DFT results

According to LAK on r²SCAN geometries, an O atom (neighbours Ga at 1.81 Å (which has 4 O), Zn at 1.95 Å (4 O), In at 2.12 Å (4 O); 4.93 Å from the defect) at an O vacancy holding one H (charge 0; as H on metal; the missing O was bonded to 1 In, 1 Ga and 1 Zn; nearest metals Zn at 1.8 Å, In at 2.4 Å, Ga at 2.8 Å, In at 3.2 Å and Zn at 3.4 Å) in low-density non-crystalline InGaZnO₄ (mass density 5.53 g/cm³) (remark: a learned potential made the glass; it may ionize in a larger cell; this form is never the stable one in HSE06) has a s-orbital spin population in the atom's PAW sphere of 0.011 electrons and a p-orbital spin population in the atom's PAW sphere of 0.075 electrons.